Calculated properties

1. Heusler Co2MnGa (110) surface [Fm-3m], 6.1 Å thick: DFT-PBE net spin moment 1.22 Bohr magnetons per atom
2. monoclinic ordered In0.25Ga0.75As0.25P0.25Sb0.5 (010) surface [Cm], 8.4 Å thick: DFT (LDA) electron affinity χ 4.03 eV
3. SiGeO4 [P63]: r2SCANh (remark: doubtful: it includes the strain energy of another functional's geometry) SiO2–GeO2 mixing energy (P6322 endmembers as reference) 9.908 meV per atom
4. rhombohedral ordered InP0.5As0.5 (11-20) surface [R3m], 6.3 Å thick: r2SCAN+D4 calculated band gap 0.74 eV
5. Ag [Fm-3m], (001) surface, 6.1 Å film: DFT (LDA) (remark: doubtful: it includes the strain energy of another functional's geometry) surface energy γ 1.31 J/m² [expt.: Ag (Fm-3m): mean surface energy 1.14 J/m² (crystal-vapor)]
6. triclinic Ti2NbVO8 [P1], cobalt-on-titanium substitution (site 2 of 2), 1 of 6 replaced: DFT (LDA) (remark: doubtful: the moment doesn't fit the electron count, so bands are partly filled on this k-mesh) cell spin magnetic moment 4.416 Bohr magnetons, maximum spin magnetic moment on a single atom 1.658 Bohr magnetons
7. BiSbS3, tin-on-bismuth substitution in a sheet, 1 of 4 replaced: DFT-r2SCAN unit-cell parameter a 3.928 Å, b 7.063 Å, thickness t measured between outermost atomic centres 6.537 Å, mean dopant–neighbour distance over the 6 closest atoms 2.764 Å, ΔA_atom/A_atom -2.050 %
8. rhombohedral NaLiGeTeO6 [R3], indium-on-germanium substitution, 1 of 4 replaced: DFT-PBEsol cell spin magnetic moment 0.999 Bohr magnetons, maximum spin magnetic moment on a single atom 0.102 Bohr magnetons